bare Pt(111) versus amorphous SiO2 with 4.1 OH per nm², initial uptake of MoCl5 after the inhibitor (dimethylamino)trimethylsilane (100 Pa; a full layer wherever it stays), precursor at 10 Pa by transition-state theory on r2SCAN+rVV10 (no better than guessing on published processes) (remark: this method missed its lab check on sticking probabilities; first steps on ideal surfaces, not a film's selectivity; one patch of a glass that a learned potential made; the slab has a lower form; this approach missed its lab check on selectivity; uptake on Pt(111) is rough) -> log10 of the uptake rate ratio of Pt(111) to SiO2 at 250 °C 16.2